First-principles data

Formula & Symmetry & Case & Theory & Remark & Result \\
\hline
(110) tetragonal PtIrGe4 surface & I41/amd, no. 141 & film 4.2 angstroms in thickness & r²SCAN+rVV10+SOC & doubtful: it includes the strain energy of another functional's geometry & surface energy 1.22 J/m² \\
rhombohedral MnSe (manganese selenide) & R-3m, no. 166 & As_Se (site 1 of 2), substituted fraction x = 1/12 & r2SCAN & not the ground state & density of states within about 0.4 eV of the Fermi level 0.435 states/eV per atom; spin polarisation near the Fermi level 11.11 %; net spin moment of the cell 54.38 μB; largest spin moment on one atom 4.247 μB \\
tetragonal BeSr3N2O & P4/mmm, no. 123 & Ga_Be, substituted fraction x = 1/4 & MS1 & - & substitution energy 2.28 eV \\
tetragonal Zn2Sr3Ba & P4mm, no. 99 & K_Sr (13-fold site), substituted fraction x = 1/12 & HSE06 & - & density of states within about 0.4 eV of the Fermi level 0.820 states/eV per atom \\